RPA@PBEsol//r2SCAN+rVV10 predicts that AlMe3 adsorbed on α-cristobalite SiO2(101) with 4.9 OCH3 per nm² (coverage 0.61 per nm², intact) (remark: not checked against measurements; counts from the monomer, though the vapour can be largely dimers; at best metastable, as a reacted form is lower in r2SCAN+rVV10) has an adsorption energy (negative if bound) of -0.82 eV.